{"compound": "Ru(0001) with 1.0×10¹⁴ Cl/cm² on its terrace", "system": "etch step *Ru + *Cl → RuCl(g) (the Ru is an adatom, and takes Cl from the terrace), 1.01 nm² slab cell", "method": "RPBE//r2SCAN+rVV10", "remark": "not checked against measurements; the open-shell product is less sure", "energy change of reaction through to fully separated products [eV]": 4.42, "desorption energy of the gas-phase product from its most stable adsorbed configuration found [eV]": 4.76}